Computed values

| Crystal | Symmetry | Theory | Calculated E_gap [eV] |
|---|---|---|---|
| Ba2CdNpS5 | No. 36 | hybrid DFT (HSE06) | 2.25 |
| SrPb3Se4 | No. 139 | hybrid DFT (HSE06) | 1.10 |